DFT results

Crystal; Symmetry; Theory; Compression modulus [GPa]
LaCu2O4; C2/c; r2SCAN+U; 156
BaSr5O6; C2/m; r²SCAN; 89
CuTiNbO5; No. 4; r²SCAN; 73
Ti9PbSi2C6; No. 194; r²SCAN; 180